amorphous oxide with a metal composition of In:Ga:Zn = 1:1:4, O atom (bonded to 2 In and 2 Zn at 1.92 to 2.21 Å), defect-free quenched configuration #6 by r²SCAN (remark: such values missed their lab check; a learned potential made the glass) => C_Q (e²qQ/h) of ¹⁷O 1.97 MHz, ηQ 0.59